Calculated properties

Within GLLB-SC, orthorhombic CFN (space group Imm2, no. 44) is found to have an effective mass of electrons of 0.86 m_0.
Within B3PW91, monoclinic Ca4H6BrCl (space group C2/m, no. 12) (uniaxial ε_[010] = +3%, ε⊥ = 0) is found to have a theoretical E_gap of 3.05 eV.
hexagonal MgZr4InC2 (space group P-6m2, no. 187) was studied in WC, where its mean density of states in a window of roughly ±0.2 eV centred on EF equals 0.618 states/eV per atom.
rhombohedral Ti2ScN (space group R3m, no. 160) was studied in MACE-MPA-0 (machine-learned potential), where its bulk modulus equals 131 GPa.
tetragonal FeCo2Cd (space group P4/mmm, no. 123) was studied in PBEsol, where its mean density of states in a window of roughly ±0.2 eV centred on EF equals 0.937 states/eV per atom, its mean carrier speed at the Fermi energy equals 2.329 10⁵ m/s, its spin polarization around the Fermi energy equals -74.31 %, its highest spin moment of any atom equals 2.778 Bohr magnetons, its magnetocrystalline anisotropy per atom (positive favours an easy axis over an easy plane) equals -0.188 meV per atom and its magnetocrystalline anisotropy energy density (positive for an easy axis) equals -2.364 MJ/m³.
trigonal PbAs (space group P-3m1, no. 164) was studied in r2SCAN, where its mean density of states in a window of roughly ±0.2 eV centred on EF equals 0.273 states/eV per atom and its mean carrier speed at the Fermi energy equals 6.777 10⁵ m/s.
Within HSEsol, tetragonal V2MnIr9 (space group P4/mmm, no. 123) (remark: not the ground state) is found to have a magnetization M of 0.29 μB per atom.
Within LDA, Ta7Mo (space group R-3m) is found to have a mean density of states in a window of roughly ±0.2 eV centred on EF of 1.143 states/eV per atom.
Within HSE06, CeZnIn (space group P63/mmc) (remark: doubtful: the run may have ended in a false, metastable or unconverged electronic or spin state) is found to have a magnetization M of 0.47 μB per atom.
Within BEEF-vdW, Sn2Si4C3Ge3 (space group Pmm2) (+2% biaxial strain in the (010) plane, other dimensions held) is found to have a mean density of states in a window of roughly ±0.4 eV centred on EF of 0.032 states/eV per atom.
CF4 (space group Cmc21) (at 3 GPa) was studied in rev-vdW-DF2, where its effective mass of electrons equals 0.68 m_0.
monoclinic Hf3SSe3Te2 (space group Cm, no. 8) (ε_[010] = -0.75%, uniaxial) was studied in rev-vdW-DF2, where its mean density of states in a window of roughly ±0.2 eV centred on EF equals 0.149 states/eV per atom, its strain energy Es equals 0.447 meV per atom and its uniaxial stress (+ tensile, − compressive) equals -0.607 GPa.
Within r2SCAN, rhombohedral Ga7NAs6 (space group R3m, no. 160) is found to have an enthalpy of formation of -0.33 eV per atom.
monoclinic Y2C3N6 (space group C2/m, no. 12) (ε_[010] = -1%, uniaxial) was studied in PBEsol (remark: doubtful), where its orientationally averaged effective hole mass (harmonic average) equals 1.444 m_0.
Within r2SCAN, CrPt4Ni3 (space group I4/mmm) (remark: doubtful) is found to have an enthalpy of formation of -0.21 eV per atom.
Within r2SCAN, tetragonal Mo5Al3 (space group I4/mcm, no. 140) (pressure: 4 GPa) is found to have a lattice parameter along the a axis of 9.857 Å, a lattice constant c of 4.938 Å, a ρ_calc of 7.763 g/cc, a mean NN distance of 2.553 Å and a ⟨d⟩ from the Al site to its 10 NNs of 2.688 Å.